DFT results

Q: What does r²SCAN+rVV10 give for B2 ScIr in Pm-3m?
A: The bulk modulus B is 187 GPa.

Q: What does r2SCAN meta-GGA give for Li4ZrTiN4 in P-3m1?
A: The bulk modulus B is 140 GPa.

Task: estimate the r2SCAN meta-GGA result for Ti11HgB24 in R-3m.
Answer: bulk modulus B 247 GPa

Task: estimate the r2SCAN meta-GGA result for MnGa2 in P-1.
Answer: bulk modulus B 73 GPa

Q: What does r²SCAN+D4 give for SbAs in R3m?
A: The bulk modulus B is 43 GPa.

Task: estimate the r2SCAN meta-GGA result for Ba15YZr4Ti12O48 in Cm.
Answer: bulk modulus B 135 GPa

Q: What does DFT (PBEsol) give for h-ScRuSi?
A: The bulk modulus B is 172 GPa.

Q: What does r2SCAN meta-GGA give for Cu5Au6In in P2/m?
A: The bulk modulus B is 146 GPa.

Q: What does r2SCAN meta-GGA give for Cu10Sn3 in P63/m?
A: The bulk modulus B is 128 GPa.

Q: What does r2SCAN meta-GGA give for AlTi3N2 in P63/mmc?
A: The bulk modulus B is 194 GPa.

Q: What does DFT (PBEsol) give for Cu16Cd7ZnO32 in I-4?
A: The bulk modulus B is 144 GPa.

Q: What does r²SCAN+rVV10 give for Bi7FeSb24Se48 in Cm?
A: The bulk modulus B is 28 GPa.

Task: estimate the r2SCAN meta-GGA result for Hf2Co2Zn in Immm.
Answer: bulk modulus B 155 GPa

Task: estimate the r2SCAN meta-GGA result for Ba24CrSi7O40 in I-4m2.
Answer: bulk modulus B 83 GPa

Q: What does r2SCAN meta-GGA give for Co4ZnSi3 in R3?
A: The bulk modulus B is 212 GPa.

Q: What does r²SCAN+rVV10 give for Li2CuSn in F-43m?
A: The bulk modulus B is 60 GPa.